DFT results

formula; space group; functional; result
Rb3CoAg2H9; R-3m; r2SCAN; "average Bader charge of Rb 0.80 e; average Bader charge of Co 0.47 e; average Bader charge of Ag 0.24 e; average Bader charge of H -0.37 e"
Ag6InGa5; C2/m; r2SCAN; "average Bader charge of Ag -0.16 e; average Bader charge of In 0.31 e; average Bader charge of Ga 0.13 e"
K2CeCuCl8; P-1; r²SCAN+U+rVV10; "average Bader charge of K 0.87 e; average Bader charge of Ce 2.22 e; average Bader charge of Cu 1.01 e; average Bader charge of Cl -0.62 e"
TiNi4Ir; F-43m; r2SCAN; "average Bader charge of Ti 1.60 e; average Bader charge of Ni -0.18 e; average Bader charge of Ir -0.89 e"
La4Ag3In2; C2/m; r2SCAN; "average Bader charge of La 1.23 e; average Bader charge of Ag -0.97 e; average Bader charge of In -1.02 e"
Fe2PdP; Cmcm; r2SCAN; "average Bader charge of Fe 0.50 e; average Bader charge of Pd -0.25 e; average Bader charge of P -0.74 e"
Sc4SnAsTe2; P2/m; r2SCAN; "average Bader charge of Sc 1.58 e; average Bader charge of Sn -1.77 e; average Bader charge of As -1.85 e; average Bader charge of Te -1.35 e"
NaTl2MgBr5; Cmc21; r²SCAN+rVV10; "average Bader charge of Na 0.86 e; average Bader charge of Tl 0.69 e; average Bader charge of Mg 1.72 e; average Bader charge of Br -0.79 e"
Ti4RhGa3; P4/mmm; r2SCAN; "average Bader charge of Ti 1.11 e; average Bader charge of Rh -1.55 e; average Bader charge of Ga -0.97 e"
NaAcF4; P4/mmm; r2SCAN; "average Bader charge of Na 0.92 e; average Bader charge of Ac 2.47 e; average Bader charge of F -0.85 e"
V2Rh; C2/m; r2SCAN; "average Bader charge of V 0.65 e; average Bader charge of Rh -1.30 e"
Ba3Pt3Zn; C2/m; r2SCAN; "average Bader charge of Ba 1.22 e; average Bader charge of Pt -1.29 e; average Bader charge of Zn 0.23 e"
dysprosium(III) hydride; P-3c1; r2SCAN; "average Bader charge of Dy 1.89 e; average Bader charge of H -0.63 e"
CuCm2(SO4)2(TeO3)2; P-1; r²SCAN+U; "average Bader charge of Cu 1.27 e; mean net Bader charge per curium atom 2.27 e; average Bader charge of Te 2.42 e; average Bader charge of S 4.08 e; average Bader charge of O -1.34 e"
Y5Ir4Sn; P4/mmm; r2SCAN; "average Bader charge of Y 1.66 e; average Bader charge of Ir -1.79 e; average Bader charge of Sn -1.14 e"
Co2CuSi2; P4/mbm; r2SCAN; "average Bader charge of Co -0.54 e; average Bader charge of Cu 0.15 e; average Bader charge of Si 0.47 e"